First-principles data

reaction SiH₃CH₃* → CH₃* + SiH₃* on the Co/Si termination of CoSi(100) precovered by iPr-amd at 1.3 per nm², 1.56 nm² cell, iPr-amd: N,N'-diisopropylacetamidinate / r2SCAN+rVV10//rev-vdW-DF2 (remark: not checked against measurements; it may split as it lands; the slab's lower magnetic state isn't used) / reaction energy with each species adsorbed separately: -0.27 eV
reaction MoH2Cp2* + H* → MoH2(Cp)* + CpH* on Mo(111) / optB88-vdW//rev-vdW-DF2 (remark: this method puts whole depositions too far uphill; an adsorbate's ring lies on the surface, and has nearly left its metal) / reaction energy with each species adsorbed separately: 0.07 eV
amorphous InGaZnO4, reaction Ga-O + H2O → Ga-OH + H-O of one molecule with one Ga-O bond, at one 1.84 Å bond picked as typical, with the attacked Ga bonded to 4 O, and the leaving O to 2 Ga and 1 Zn at angles of 115° and 122° to the bond / r2SCAN on r2SCAN+rVV10 geometries (remark: the same calculation in r2SCAN+rVV10 missed its lab check on reaction energies; a learned potential made the glass; other bonds change too; the search is unsure in glasses with a metal; the attacked bond doesn't fully break) / energy change on reaction, starting from the free gas and the gas-free glass (negative when favoured): 1.05 eV
surface step Si₃H₈* → SiH₃SiH₂* + SiH₃* on Si-terminated tetragonal MoSi₂(112) with a preadsorbed F coverage of 14.5 nm⁻², 1.24 nm² of surface per periodic cell / r2SCAN+rVV10//rev-vdW-DF2 (remark: not checked against measurements; the surface itself rearranges; the layer rearranges into a lower form than its reference; the layer rearranges into a higher form than its reference, and a lower one may exist; an adsorbed state may be short-lived; the layer has a lower arrangement that the search missed; may include a further rebuilding of the surface) / reaction energy with each species adsorbed separately: 0.54 eV
reaction Rh(C2H4)2(Cp)* + O* → Rh(cyclo[CCHCHCHCH])(C2H4)2* + OH* on Rh(100) / rev-vdW-DF2 (remark: this method puts whole depositions too far uphill; an adsorbate's ring lies on the surface, and has nearly left its metal) / reaction energy with each species adsorbed separately: -0.66 eV
surface reaction Pt(CH₂CHCH₂)(ads) + O(ads) → Pt(ads) + CH₂CH(CH₂)O(ads) on Pt(111) / RPBE//rev-vdW-DF2 (remark: this method puts whole depositions too far uphill) / reaction energy with each species adsorbed separately: 0.72 eV
reaction Cu(P(CH3)3)(Cp)* → Cu(Cp)* + P(CH3)3* on Al/Cu-terminated η2-CuAl(001) (axes b < c < a) / rev-vdW-DF2 (remark: this method puts whole depositions too far uphill) / reaction energy with each species adsorbed separately: -0.53 eV
a-ZnSnO₃, reaction Zn-O + HF → Zn-F + H-O of one molecule with one Zn-O bond, at one 2.07 Å bond chosen for a low-energy saddle point, where the Zn under attack has 4 O neighbours and the leaving O has 3 Zn and 1 Sn, its other bonds lying at 97°, 111° and 125° to this one / PBE0-D3(BJ) on r2SCAN+rVV10 geometries (remark: the same calculation in r2SCAN+rVV10 missed its lab check on reaction energies; a learned potential made the glass; other bonds change too; the search is unsure in glasses with a metal; the molecule falls apart with no barrier; includes a lasting rearrangement of the glass) / energy change on reaction, starting from the free gas and the gas-free glass (negative when favoured): -0.55 eV
HCHO* → HCO* + H* on Ru(0001) already carrying 5.9 × 10¹⁴ C₂H₅/cm², 1.02 nm² of surface per periodic cell / RPBE//rev-vdW-DF2 (remark: not checked against measurements; the layer rearranges into a higher form than its reference, and a lower one may exist; an adsorbed state may be short-lived) / reaction energy with each species adsorbed separately: -0.28 eV
the reaction HMe-amd* → Me-amd* + H* on Al-terminated NiAl(100), HMe-amd: N,N'-dimethylacetamidine, Me-amd: N,N'-dimethylacetamidinate / RPBE//rev-vdW-DF2 (remark: not checked against measurements) / reaction energy with each species adsorbed separately: -0.26 eV
splitting of chemisorbed SiF₂I₂ into adsorbed SiF₂I and an iodine adatom on Si-terminated Mo₅Si₃(110) / r2SCAN+rVV10//rev-vdW-DF2 (remark: not checked against measurements) / reaction energy with each species adsorbed separately: -1.92 eV
the reaction CH3O* → CH3* + O* on Ir(100) / rev-vdW-DF2 (remark: not checked against measurements) / reaction energy with each species adsorbed separately: -0.19 eV